Calculated properties

According to r2SCAN, Ti on Hf's site in HfO2 in Pca21 (in its lowest form at each charge) (remark: the supercell may bias an open shell's anisotropy; not checked against measurements) has a min eig(P_ij), elastic dipole tensor, q = -2, E_F − E_VBM = 0 (positive for expansion) of 0.4 eV, an intermediate principal value of the force dipole tensor (elastic dipole, positive for dilation of the crystal) in the -2 charge state, E_F at the valence band top of 6.8 eV and a P_max(q = -2, E_F = E_VBM), largest eigenvalue of the elastic dipole tensor (positive = expansion) of 8.4 eV.